DFT results

1. gaseous YCl3(OH2), name: aquatrichloroyttrium: ωB97X-D3(BJ) shortest Y-Cl distance (center to ligand) 2.447 Å, longest Y-Cl distance (center to ligand) 2.460 Å, Y-O distance 2.347 Å, smallest Cl-Y-Cl angle 118 degrees, largest Cl-Y-Cl angle 120 degrees, smallest Cl-Y-O angle 89 degrees
2. zincite (ZnO), vacancy–Cu defect pair (v_O–Cu_Zn), charge +2, spin 1/2, about Cs symmetry, nucleus: Zn with 4 O at 1.96 to 2.02 Å, 3.09 Å from the atom with the most spin, mean of 2 alike: DD-PBE0 on HSE06 geometries (remark: the isotropic part lacks core polarization) isotropic ⁶⁷Zn hyperfine coupling a -1.94 MHz, axial ⁶⁷Zn hyperfine coupling b (A∥ = a + 2b) -0.24 MHz
3. Al-O bond breaking by H3PO4(aq) in Al2O3 modeled as an Al(OH)2(H2O)-OAl(OH)2(H2O) cluster, 1 M etchant, 3 more waters treated explicitly, bond from the metal to the incoming group forms first: ωB97M-V/C-PCM//B3LYP-D4 (remark: this method missed its lab check; the metal has fewer neighbors than in many solids, so may react far more easily than its film; the metal may hold too few waters; ωB97M-V's barriers on metals are below measured ones; forms with a further bridge, which can be much lower, were left out) Gibbs energy barrier at 25 °C (largest rise from the reactants or any minimum reached first) 66.5 kJ/mol, log10 of the Eyring rate per bond in s⁻¹ (25 °C, 1 mol/L of etchant) 1.1
4. HfO2 [Pca21], Lu on Hf's site, net spin 2 μB at charge +1 and 1 μB at charge 0: HISS (remark: the same atoms are lower as another defect; the carrier changes its orbital on the way; such barriers missed their lab check, and real ones can be far lower) Marcus capture barrier (hole capture at charge 0) 0.03 eV
5. one extra La atom in amorphous SiC:H containing 42% H, average of the lowest-energy sites of the cells: HSE06 on r²SCAN geometries (remark: not checked against measurements; the glass is a bond-switching model; charge or spin leaves the guest in some cells) transition level above valence band (+1/0) 2.46 eV
6. HfO2 with the monoclinic P21/c structure, Bi acceptors on 6.25% of the cation sublattice, O-site vacancies (1.56%) providing charge compensation, fully relaxed, single Hf30Bi2O63 SQS: HSE (remark: not checked against measurements) theoretical band gap (counting any defect levels) 3.69 eV
7. low quartz (SiO2), H–Hf defect pair (H_i–Hf_Si), q = -1: r²SCAN Bader charge of O (one atom 2.8 Å from the defect's centre) -1.62 e, Bader charge of Si (one atom 3.0 Å from the defect's centre) 3.21 e, Bader charge of O (one atom 3.0 Å from the defect's centre) -1.62 e, Bader charge of O (one atom 3.2 Å from the defect's centre) -1.62 e, Bader charge of Si (one atom 3.5 Å from the defect's centre) 3.23 e, Bader charge of O (one atom 3.5 Å from the defect's centre) -1.62 e
8. elementary step AlClI3* → AlClI2* + I* at the Al/Rh-terminated (110) surface of RhAl: harmonic transition-state theory on r²SCAN+rVV10//rev-vdW-DF2 (remark: the same calculation in rev-vdW-DF2 missed its lab check on barriers; a pose with a barely broken bond is lower; the saddle is mainly another motion than the bond's breaking; further bonds break past the saddle) log10 of the backward rate constant in s⁻¹ (300 °C, per site at unit coverages) 4.9
9. gaseous MoCp(CO)(NO)⁺, doublet, cation of: carbonyl(cyclopentadienyl)(nitrosyl)molybdenum: r²SCAN-D4//ωB97X-D3(BJ) electronic energy of the quartet relative to the doublet 0.62 eV
10. amorphous In-Ga-Zn oxide (In:Ga:Zn = 10:1:1), Zn atom (bonded to 4 O; 2.62 Å from the defect) at interstitial H (charge -1; as a hydroxyl; nearest metals Ga at 2.4 Å, In at 2.4 Å, Zn at 2.6 Å, In at 2.8 Å and In at 3.1 Å): r²SCAN (remark: such values missed their lab check; a learned potential made the glass; metals trap two of the electrons, and in HSE06 such forms are almost never as stable as charge +1; includes a lasting rearrangement of the glass) quadrupole coupling C_Q of ⁶⁷Zn 10.5 MHz, field-gradient asymmetry η 0.35
11. amorphous Ta2O5 with 4.7×10¹⁴ OH/cm², reaction Ru(tmm)(CO)3 → Ru(tmm)(CO)2* + CO (Ru(tmm)(CO)3 = tricarbonyl(trimethylenemethane)ruthenium), in-plane cell area 1.27 nm², pressure of the gas 10 Pa: transition-state theory on r²SCAN+rVV10 (remark: this method missed its lab check on sticking probabilities; one patch of a glass that a learned potential made; the slab has a lower form) Arrhenius activation energy of the reaction from the adsorbed state (250 °C) 1.63 eV, log10 of the prefactor of the reaction from the adsorbed state in s⁻¹ (250 °C) 12.7, log10 of the rate constant of the reaction from the adsorbed state in s⁻¹ (250 °C) -2.9, log10 of the reverse rate constant in s⁻¹ (250 °C) 7.4, log10 of the reaction probability per collision (250 °C) -12.2
12. hydrogenated amorphous SiCN with 39 atomic percent hydrogen (simulated as Si36N22C28H54), reaction Si-CH3 + NH3 → Si-NH2 + CH4 of one molecule with one Si-CH3 bond, one site picked for a low-lying TS, d(Si–C) = 1.86 Å, attacked Si bound to 2 N + 2 C, leaving C to 3 H + 1 Si, ∠Si–C–X = 110°, 111°, 112°: PBE0-D3(BJ) on r²SCAN+rVV10 geometries (remark: the glass is a bond-switching model) theoretical gap of the cell at Γ (before the molecule comes) 5.39 eV, theoretical gap of the cell at Γ (with the molecule beside it, before it reacts) 5.37 eV, theoretical gap of the cell at Γ (at the transition state) 5.37 eV, theoretical gap of the cell at Γ (in the product) 5.39 eV
13. RuO adsorbed on Al-terminated RuAl(100) precovered with 20.5 O per nm², supercell area of 1.07 nm²: optB88-vdW//rev-vdW-DF2 (remark: the same calculation in rev-vdW-DF2 missed its lab check on clean surfaces; the surface itself rearranges; the layer rearranges into a higher form than its reference, and a lower one may exist; the layer has a lower arrangement that the search missed; may include a further rebuilding of the surface) formation energy (against Ru(s), H2O(g) and H2(g)) 1.08 eV, change in adsorption energy from the clean surface (positive if weaker) 0.49 eV
14. CH2OH(a) → CHOH(a) + H(a) on the Si-terminated (111) face of TiSi2, Strukturbericht C54: harmonic transition-state theory on RPBE//rev-vdW-DF2 log10 of the forward rate constant in s⁻¹ (200 °C) 5.2, log10 of the forward rate constant in s⁻¹ (300 °C) 6.5, log10 of the forward rate constant in s⁻¹ (400 °C) 7.5, log10 of the backward rate constant in s⁻¹ (300 °C, per site at unit coverages) 11.5
15. cleavage of the Cu(CO)2–CO bond in gas-phase Cu(CO)3: r²SCAN-D4//ωB97X-D3(BJ) (remark: not checked against measurements) bond dissociation energy at 0 K 1.24 eV
16. Si–C scission (cluster: Si(CH3)2(OH)-CH3, model for: low-k OSG, etchant: aq. HF2⁻), with 3 extra water molecules treated explicitly, 1 mol L⁻¹ etchant, direct pathway involving no adduct: ωB97M-V/C-PCM//B3LYP-D4 (remark: this method missed its lab check; the change with temperature is unreliable; B3LYP-D4 and ωB97M-V disagree, so the saddle may be misplaced) log10 of the Eyring rate per bond in s⁻¹ (80 °C, 1 mol/L of etchant) -13.5
17. defect complex V_O + 2 H near the heterointerface of an amorphous SiO2 film on amorphous InGaZnO4, 0.3 Å into the a-SiO2 from interface 1: r²SCAN (remark: one site in one model; a nearby site is lower; a lower state of another sort isn't counted; the passivant doesn't stay bonded at the defect; its depth differs with its charge; not checked against measurements) binding energy (positive if bound) relative to 2 free H atoms (Fermi level at the VBM of amorphous InGaZnO4) 7.76 eV
18. single Ru adatom at an Ge-decorated B step of Ru(0001) (triangular microfacet, Ge in every third edge site): transition-state theory on RPBE with PBEsol's prefactor (remark: the same calculation in r2SCAN+rVV10 missed its lab check on barriers; the adatom is metastable, as it's lower once it enters or rearranges the surface; functionals disagree on its spin; the added element's arrangement is assumed) rate per path of hopping on the terrace (25 °C) 0.19 s⁻¹, rate per path of hopping on the terrace (100 °C) 89 s⁻¹, rate per path of hopping on the terrace (250 °C) 97000 s⁻¹, rate per path of hopping on the terrace (400 °C) 4.7e+06 s⁻¹
19. SiC [P63mc], Na interstitial at the C-core 30° basal Shockley partial dislocation, 4H polytype, Burgers vector 1/3⟨1-100⟩, line along ⟨11-20⟩, glide plane (0001), core structure: glide set, with its core atoms paired along the line, one defect per 12.3 Å of line: HSE06 on r²SCAN geometries (remark: the same calculation in r2SCAN missed its lab check in Si) binding energy to the dislocation (positive if they attract, charge +1) 3.17 eV
20. amorphous In-Ga-Zn-O (In:Ga:Zn = 3:1:2), O atom (bonded to 2 In and 1 Zn; to 2 In and 2 Zn without the defect; 3.04 Å from the defect) at interstitial H (charge -1; as H on metal; nearest metals Zn at 1.7 Å, Ga at 1.8 Å, In at 2.6 Å, Ga at 3.2 Å and Zn at 3.2 Å): r²SCAN (remark: such values missed their lab check; a learned potential made the glass; usually not the lowest form at this charge) quadrupole coupling C_Q of ¹⁷O 3.61 MHz, field-gradient asymmetry η 0.58
21. the gas-phase dissociative ionization e⁻ + AsOCl2 → AsCl2 + O⁺ + 2 e⁻: r²SCAN-D4//ωB97X-D3(BJ) (remark: not checked against measurements) thermochemical threshold energy at 0 K 17.19 eV
22. the transition state of the gas-phase oxidative addition Co(CO)2(NO) + Si2H6 → Co(SiH3)2(CO)2(NO), singlet path, step 2 of 2: ωB97X-D3(BJ) (remark: spin-contaminated) magnitude of the imaginary frequency 89 cm-1, C-Si distance (additional bond between the two reactants) 2.61 Å, C-Si Mayer bond order (additional bond between the two reactants) 0.19, N-Si distance (shorter additional bond between the two reactants) 2.63 Å, N-Si Mayer bond order (shorter additional bond between the two reactants) 0.20, N-Si distance (longer additional bond between the two reactants) 2.91 Å
23. zinc-blende GaAs [F-43m], Sr on Ga's site, charge -1, Sr relaxed off the site, no free-carrier scattering: r²SCAN + T-matrix and Boltzmann transport (remark: this method missed its lab check on dopants that give free carriers; the defect's scattering is probably a little low; rough, as an atom is too loosely held to be harmonic) threshold defect concentration (lowering the lattice thermal conductivity at 300 K by 10%) 2.2e+18 cm⁻³, threshold defect concentration (lowering the lattice thermal conductivity at 300 K by 50%) 4.9e+19 cm⁻³
24. Ti at the Σ5 (001) twist grain boundary in fcc Cu, one solute atom per 0.64 nm²: RPBE (remark: only its sign in r2SCAN was checked against measurements) Rice-Wang change in the work of separation per solute atom (negative if embrittling) (solute left where the cleavage finds it) 0.75 eV
25. Mo3Si [Pm-3n], H bound to the Mo vacancy, H coordinated by 3 Mo and 1 Si: r²SCAN vibrational energy ħω of H in the fixed host (lowest of three modes) 124 meV, vibrational energy ħω of H in the fixed host (middle of three modes) 132 meV, vibrational energy ħω of H in the fixed host (highest of three modes) 170 meV
26. pair of neutral Te and I atoms in vacuum, lowest electronic state located, positive if the negative end points away from I: scalar-relativistic r²SCAN dipole moment (0.35 Å apart) 0.16 D, dipole moment (0.4 Å apart) 1.88 D, dipole moment (0.45 Å apart) 0.11 D, dipole moment (0.5 Å apart) -0.03 D, dipole moment (0.6 Å apart) 0.04 D, dipole moment (0.7 Å apart) 0.07 D
27. tetragonal P42/nmc HfO2 with Mg substituting 3.12% of the cation sites and charge-compensating vacancies on 1.56% of the O sites, lattice-matched to the polar phase's (001) plane under -3% biaxial strain, own minimum-energy orientation, cation disorder from a single Hf31MgO63 SQS: r²SCAN+rVV10 (remark: the tetragonal cell is distorted, and is tetragonal only on average) mean Bader charge of Mg 1.77 e, mean Bader charge of Hf 2.73 e, mean Bader charge of O -1.37 e
28. δ-ZnCl2 (100) slab, top Zn atom (originally bonded to 4 Cl) carrying 2 NMe2 (the surface has 2 Cl fewer), 1.82 nm² supercell: r²SCAN+rVV10 Bader charge of the Zn atom 1.16 e, total Bader charge of the ligands -0.93 e, outward displacement of the Zn atom 0.23 Å, length of the Zn atom's shortest bond to the surface 2.32 Å, number of the Zn atom's remaining bonds to the surface 2
29. HfO2 in the polar orthorhombic (Pca2₁) phase with anion-site N (6.25%) and compensating vacancies on 3.12% of the O sites, relaxed lattice, Hf32O58N4 simulation cell: HSE06 on r²SCAN+rVV10 geometries (remark: not checked against measurements) theoretical band gap (counting any defect levels) 4.83 eV
30. gaseous ZrO(OH)⁻, singlet, anion of: hydroxooxozirconium: B2GP-PLYP-D3(BJ)//ωB97X-D3(BJ) electronic energy of the triplet relative to the singlet 0.59 eV
31. Al [Fm-3m], interstitial H paired with interstitial N, supercell of 108 sites, pair distance 2.70 Å, 1 shared host neighbour, H with 4 and N with 4 neighbouring Al: r²SCAN (remark: not checked against measurements) binding energy (positive if they attract) 0.129 eV
32. gaseous TiCp, name: (cyclopentadienyl)titanium: ωB97X-D3(BJ) (remark: a ground state's spin is unsure) Hirshfeld charge on the Ti atom 0.13 e, Hirshfeld charge on the cyclopentadienyl ligand -0.13 e, Hirshfeld spin population on the Ti atom 2.80, Hirshfeld spin population on the cyclopentadienyl ligand 0.20